Formula & Symmetry & System & Method & Remark & Result & experiment \\
\hline
CaZn2Cu3 & Cmmm & -3% uniaxial strain along [100] & DFT-PBE & doubtful: the k-mesh, or the interpolation on it, may be too coarse & density of states within about 0.2 eV of the Fermi level 0.464 states/eV per atom & - \\
tetrataenite (NiFe) & - & -1% (001) biaxial strain & DFT-PBEsol & - & density of states within about 0.2 eV of the Fermi level 0.641 states/eV per atom; mean Fermi velocity 4.557 10⁵ m/s; spin polarisation near the Fermi level -26.59 %; largest spin moment on one atom 2.495 μB; energy relative to the unstrained cell 2.251 meV/atom; mean in-plane stress, positive in tension -3.049 GPa & unstrained Fe0.5Ni0.5 (alloy, Fm-3m): ordered moment 2.54 μB (single crystal, for Fe, 300 K, disordered, neutron scattering) \\